Calculated properties

DFT (r2SCAN) run on Cs18Ti4O17 (P-1) finished: calculated band gap = 1.50 eV
DFT (r2SCAN) run on triclinic NaLiCaMo6Se8 (P1) finished: density = 5.86 g/cm³, energy above competing phases = 26 meV/atom, cohesive energy = 4.38 eV/atom
r²SCAN+D4 run on Al3SbTe3 (Pmm2) finished: formation energy = -0.44 eV per atom
hybrid DFT (HSE06) run on tetragonal Sc4InN5 (I4/m) finished: calculated band gap = 2.00 eV
DFT (r2SCAN) run on tetragonal Be2SiC2 (P-4m2) finished: shear modulus = 232 GPa, Young's modulus = 513 GPa
RPBE run on orthorhombic Ti2BO (Cmcm), compare: mixture finished: volume in RPBE = 10.36 Å³ per atom, formation energy in RPBE = -1.572 eV per atom, largest moment on an atom in RPBE = 0.00 μB
hybrid DFT (HSE06) run on monoclinic Ba3NiAs2Cl4 (P21/m) finished: calculated band gap = 0.00 eV
hybrid DFT (HSE06) run on tetragonal LaRhC2 (P41) finished: calculated band gap = 0.21 eV
DFT (r2SCAN) run on monoclinic LuHfTaN4 (P21) finished: calculated least direct gap = 0.94 eV
hybrid DFT (HSE06) run on Sr7ZnMn16F48 (P-31m) finished: formation energy = -3.21 eV per atom
r²SCAN+rVV10 run on rhombohedral NaSc6RhI12 (R-3) finished: bulk modulus = 22 GPa
DFT (r2SCAN) run on trigonal Na2La4Ge2Te3 (P-3m1) finished: formation energy = -1.35 eV per atom
hybrid DFT (HSE06) run on trigonal In6Ga6O15(AsO4)2 (P321) finished: calculated band gap = 2.49 eV
the study of doping limits (r²SCAN+rVV10, against HSE06's band edges) run on OsTeS (Pbca) finished: p-type doping limit above the valence-band top = -1.45 eV, n-type doping limit below the conduction-band bottom = -0.32 eV
DFT (r2SCAN) run on (10-10)-oriented trigonal Mg3Nb6O11 surface (P-3m1) finished: surface energy = 1.76 J/m²
hybrid DFT (HSE06) run on orthorhombic Tl3NbS4 (Fdd2) finished: calculated band gap = 2.58 eV [experimental value: Tl3NbS4 (I-43m): band gap 2.58 eV]
DFT (r2SCAN) run on orthorhombic Th2Co2In (Immm) finished: density = 10.63 g/cm³, energy above competing phases = 84 meV/atom, cohesive energy = 4.95 eV/atom, states at Fermi level = 0.78 per eV per atom
DFT (r2SCAN) run on triclinic Mo8NiP3 (P1), interstitial helium atom (He_{i}) finished: binding energy of one added He atom = -3.13 eV, volume that one added He atom takes up = 10.5 Å³, change of the cell's net moment with one He atom added = 0.00 μB
G₀W₀@r²SCAN run on monoclinic GeSbO3(AsO4) (P21) finished: calculated band gap by G0W0 = 5.22 eV
DFT (r2SCAN) run on tetragonal ZnAl4As4Te (I-4) finished: formation energy = -0.55 eV per atom
r²SCAN+U with 0 eV on Mn run on MnTi2O6 (C2/m), (20-3) surface, on: cation, u: Mn 0 finished: adsorption energy of H2O on a metal or metalloid ion = -1.08 eV, adsorption energy of NH3 on a metal or metalloid ion = -1.57 eV, adsorption energy of H2O on a metal or metalloid ion less that of NH3 = 0.49 eV
r²SCAN+rVV10 run on PtTlPb (P4/nmm), (112) surface finished: surface energy = 0.76 J/m²
DFT (r2SCAN) run on cubic Hf3N4 (trihafnium tetranitride) (I-43m) finished: bulk modulus = 178 GPa [experimental value: Hf3N4 (phase not stated): bulk modulus 227 GPa]
DFT (LDA) run on Sc5Ti4N7 (C2/m) finished: density = 4.67 g/cm³, energy above competing phases = 10 meV/atom, states at Fermi level = 0.37 per eV per atom
r²SCAN+rVV10 run on (101)-oriented monoclinic Ag2Al2Te3Se surface (C2) finished: surface energy = 0.48 J/m²
DFT (r2SCAN) run on tetragonal CsCaPO4 (cesium calcium orthophosphate) (I-4), (100) face finished: surface energy = 0.54 J/m²
DFT (r2SCAN) run on tetragonal KMn5Ge3 (P4/nmm) finished: bulk modulus = 27 GPa
DFT (r2SCAN) run on trigonal CeNb2C3 (P-3m1) finished: density = 7.81 g/cm³, energy above competing phases = 30 meV/atom, cohesive energy = 7.15 eV/atom, states at Fermi level = 0.47 per eV per atom
hybrid DFT (HSE06) run on cubic La2O3 (Ia-3) finished: formation energy = -3.53 eV per atom [experimental value: La2O3 (P-3m1): formation enthalpy -3.879 eV/atom]
DFT (r2SCAN) run on YHf3Sb2 (P4/nmm) finished: formation energy = -0.66 eV per atom
DFT (r2SCAN) run on monoclinic Na2Nb2Si3O12 (C2/c) finished: density = 3.34 g/cm³, energy above competing phases = 18 meV/atom, cohesive energy = 6.18 eV/atom
DFT (r2SCAN) run on monoclinic Ca7Bi4Al4O7 (C2/c) finished: density = 4.51 g/cm³, cohesive energy = 4.88 eV/atom